- monoclinic HfO2 [P21/c], Lu on Hf's site next to Sn on Hf's site, charge 0, spin 1/2, about C1 symmetry, nucleus: Hf with 7 O at 2.03 to 2.21 Å, 2.21 Å from the atom with the most spin: r2SCAN on HSE06 geometries (remark: the isotropic part lacks core polarization) isotropic hyperfine coupling constant of ¹⁷⁷Hf -10.1 MHz, dipolar ¹⁷⁷Hf hyperfine coupling constant T (A∥ = a_iso + 2T) -0.47 MHz